Calculated properties

| compound | system | expt. | theory | birefringence |
|---|---|---|---|---|
| tetragonal AgGaS2 | with r2SCAN cell and atomic positions | size of the birefringence = 0.053 (single crystal, negative (ne < no)) | r²SCAN with independent particles and G0W0's gap, at long wavelengths | 0.0531 |